Computed values

| Compound | Symmetry | Case | Functional | Result |
|---|---|---|---|---|
| Cd2Zn2S3Te | Pmm2 | - | PBE | a-axis lattice constant 4.117 Å; b 4.165 Å; cell parameter along the c axis 11.77 Å; D_calc 4.768 g cm⁻³; average nearest-neighbor distance 2.476 Å; average distance d_avg from Cd to the 4 nearest atoms 2.628 Å |
| WSSe | - | free-standing 2D crystal, two monolayers in the same orientation, selenium above sulfur | PBE+D3(BJ) | a-axis lattice constant 3.217 Å; average nearest-neighbor distance 2.454 Å; out-of-plane distance between the outermost atoms 10.10 Å; interlayer separation d (center to center) 6.836 Å |